First-principles data

With spin-polarized r2SCAN+rVV10 on geometries relaxed without spin, we obtain for an MFM capacitor at V = 0 (film: Pca21 Hf₀.₅Zr₀.₅O₂ (001), both electrodes: TiN (111) with Ti termination) (8 cation planes thick, ordered alloy, rock-salt TiN strained to fit the film, single domain, polarization counted from cubic fluorite, with Sn in place of all the outermost cations at its top interface, at the top electrode) (remark: the same calculation in r2SCAN+rVV10 missed its lab check; an interface reacted; includes any change in the interface's bonding) a change in the electron barrier on polarization switching (pointing away from the electrode minus toward it) of 0.82 eV.
With RPBE on r2SCAN+rVV10 geometries, we obtain for the short-circuited W(110)/Pca2_1-Hf₀.₅Zr₀.₅O₂(001)/W(110) heterostructure (8 cation planes thick, ordered alloy, bcc W strained to fit the film, abrupt single-domain model, polarization counted from cubic fluorite, with 1/6 O removed for each outermost cation at its top interface, at the top electrode) (remark: the same calculation in r2SCAN+rVV10 missed its lab check; includes any change in the interface's bonding) a change in the electron barrier on polarization switching (pointing away from the electrode minus toward it) of -0.36 eV.
Calculations on the short-circuited Mo(110)/Pca2_1-Hf₀.₅Zr₀.₅O₂(001)/Mo(110) heterostructure (8 cation planes thick, ordered alloy, bcc Mo strained to fit the film, abrupt single-domain model, polarization counted from cubic fluorite, with Sc in place of all the outermost cations and 1/2 O removed for each outermost cation at its top interface, at the top electrode) with PBEsol on r2SCAN+rVV10 geometries (remark: the same calculation in r2SCAN+rVV10 missed its lab check; includes any change in the interface's bonding) yield a change in the electron barrier on polarization switching (pointing away from the electrode minus toward it) of 1.60 eV.
Calculations on a shorted capacitor of polar (Pca21) HfO2 (111) between Ru(0001) electrodes (8 cation planes thick, hcp Ru strained to fit the film, abrupt single-domain model, polarization counted from cubic fluorite) with LDA on r2SCAN+rVV10 geometries (remark: the same calculation in r2SCAN+rVV10 missed its lab check; includes any change in the interface's bonding) yield a change in the electron barrier on polarization switching (pointing away from the electrode minus toward it) of -0.21 eV.
Calculations on the short-circuited Ru(0001)/Pca2_1-Hf₀.₅Zr₀.₅O₂(111)/Ru(0001) heterostructure (6 cation planes thick, ordered alloy, hcp Ru strained to fit the film, abrupt single-domain model, polarization counted from cubic fluorite, with Sc in place of all the outermost cations and 1/2 O removed for each outermost cation at its top interface, at the bottom electrode) with LDA on r2SCAN+rVV10 geometries (remark: the same calculation in r2SCAN+rVV10 missed its lab check; includes any change in the interface's bonding) yield a change in the electron barrier on polarization switching (pointing away from the electrode minus toward it) of -0.15 eV.
Calculations on a shorted capacitor of polar (Pca21) Hf0.5Zr0.5O2 (111) between Pt(111) electrodes (6 cation planes thick, ordered alloy, fcc Pt strained to fit the film, abrupt single-domain model, polarization counted from cubic fluorite, with 1/2 O added for each outermost cation at its top interface, at the top electrode) with PBEsol with a finer k-mesh on r2SCAN+rVV10 geometries (remark: the same calculation in r2SCAN+rVV10 missed its lab check; an electrode reconstructed; includes any change in the interface's bonding) yield a change in the electron barrier on polarization switching (pointing away from the electrode minus toward it) of -0.36 eV.
With PBEsol on r2SCAN+rVV10 geometries, we obtain for a shorted Hf₀.₅Zr₀.₅O₂ FeCAP (Pca21 phase, (001) orientation) with RuAl(110) on both sides (8 cation planes thick, ordered alloy, CsCl-type RuAl strained to fit the film, abrupt single-domain model, polarization counted from cubic fluorite, with 1/2 H added for each outermost cation at its top interface, at the top electrode) (remark: the same calculation in r2SCAN+rVV10 missed its lab check; includes any change in the interface's bonding) a change in the electron barrier on polarization switching (pointing away from the electrode minus toward it) of -0.37 eV.